## tetragonal Ba2NiPdN (space group P4/mmm, tetragonal)
r²SCAN results
N(EF): 0.35 per eV per atom

## tetragonal Ce2RuRh3P4 (space group P-4m2, tetragonal)
r²SCAN results
N(EF): 0.62 per eV per atom

## tetragonal Rh2PdSn (space group I4/mmm, tetragonal)
r²SCAN results
N(EF): 1.19 per eV per atom

## tetragonal InSnSe (space group I4/mmm, tetragonal)
r2SCAN+rVV10 results
N(EF): 0.30 per eV per atom